Computed values

With r²SCAN, we obtain for the (11-20) surface of TiV2C2 (space group R-3m) (7.3 Å film) a work function Φ of 3.58 eV.

With r2SCAN+SOC, we obtain for a (100)-oriented SrAu2ZnSn surface (space group I-4m2) (6.6-Å-thick slab) a work function Φ of 3.84 eV.

With TM, we obtain for a (100)-oriented Pt7Ag5 surface (space group P2/m) (17.8-Å-thick slab) a work function Φ of 5.18 eV.

Calculations on a (10-10)-oriented In5Sn surface (space group R32) (8.2-Å-thick slab) with HSEsol yield a work function Φ of 4.01 eV.

Calculations on a (10-10)-oriented CaPd4Ga2Al surface (space group R-3m) (6.2-Å-thick slab) with HSEsol yield a work function Φ of 3.92 eV.

With MVS, we obtain for a (001)-oriented film of Ba2PdGa2 (film thickness ~11 Å, plane indexed on the ordered lattice, In replacing the outermost Ga atoms) a work function Φ of 2.84 eV.

Calculations on a (001)-oriented BaCuSn2 surface (space group Cmcm) (9.2-Å-thick slab) with DFT-LDA yield a work function Φ of 3.85 eV.

With GGA-PBEsol, we obtain for a (0001)-oriented IrRh3Cu3 surface (space group P63/m) (4.3-Å-thick slab) a work function Φ of 5.19 eV.

Calculations on a (010)-oriented TiTaMo4 surface (space group Cmmm) (4.8-Å-thick slab) with GGA-PBEsol yield a work function Φ of 3.88 eV.

Calculations on a (001)-oriented HfMoGe surface (space group Pnma) (8.3-Å-thick slab) with HSE yield a work function Φ of 4.40 eV.

Calculations on a (100)-oriented Pd5Au surface (space group C2/m) (9.0-Å-thick slab) with r²SCAN yield a work function Φ of 5.29 eV.

Calculations on the (101) surface of ZrTi4 (space group I4/m) (10.5 Å film) with HSEsol yield a work function Φ of 3.60 eV.

Calculations on a (010) film of Ru2PtGa3 (about 13 Å thick ({110} on the underlying cubic axes), with Ir for the outermost Ru) with r²SCAN (remark: doubtful) yield a work function Φ of 4.95 eV.

Calculations on a (11-20) film of CaNbB4 (about 8 Å thick, with Ba for the outermost Ca) with HISS yield a work function Φ of 2.65 eV.

Calculations on the (100) surface of Zr5Ni2 (space group C2/c) (7.6 Å film) with GGA-PBEsol yield a work function Φ of 3.05 eV.

With r2SCAN+rVV10, we obtain for the (100) surface of Ir3Ni7 (space group C2/m) (12.6 Å film) a work function Φ of 4.76 eV.